Computed values

When InGaAlN<sub>3</sub> [P3m1] is calculated with PBE+D3 (remark: doubtful), the directionally averaged hole effective mass (harmonic mean) is 0.367 m0.

We ran optB86b-vdW on Li substituting for Au in β-Ti3Au [Pm-3n] (1 in 8) (remark: doubtful: it includes the strain energy of another functional's geometry) and found that its substitutional energy is 2.99 eV.

We ran MACE-MPA-0 (machine-learned potential) on Ca at the Sr position (CaSr) in Sr<sub>2</sub>HfO<sub>4</sub> [Pbam] (1 in 8) and found that its substitutional energy is -0.28 eV.

We ran PBEsol on Au substituting for Ru in RuGe [Pm-3m] (1 in 16) (remark: doubtful) and found that its substitutional energy is 1.96 eV.

When TeSe<sub>2</sub> [C2] is calculated with PBE+D3(BJ) (remark: doubtful: it relaxed to a cell whose proportions differ from the given one's by over 8%), the mixing enthalpy (reference states: Se and Te, both in space group P3121) is -23.47 meV/atom.

When Mo<sub>2</sub>Ag<sub>2</sub>Cu [I4mm] is calculated with PBE, the DOS within ~0.4 eV of E<sub>F</sub> is 0.746 states/eV per atom.

We ran r2SCAN+rVV10 on the (010) surface of NbWMo2 [Cmm2] (6.8 Å film) and found that its workfunction is 4.85 eV.

We ran PBEsol on WMoO<sub>5</sub>(010) surface [Amm2] (3.7 Å film) and found that its workfunction is 4.80 eV.

When SnGe<sub>4</sub>CSi<sub>14</sub> [P1] is calculated with PBE, the K<sub>0</sub> is 84 GPa.

When AlSb(110) surface (11.0 Å film) is calculated with PBE, the surface formation energy is 0.55 J m⁻².

We ran SCAN on a neutral Sn vacancy (VSn) (next to 4 Ge) in SnGe [P-3m1] (32-atom cell) and found that its DOS within ~0.4 eV of E<sub>F</sub> is 0.175 states/eV per atom.

When Ge<sub>3</sub>C<sub>5</sub> [P-43m] is calculated with GFN1-xTB (tight binding), the K<sub>0</sub> is 215 GPa.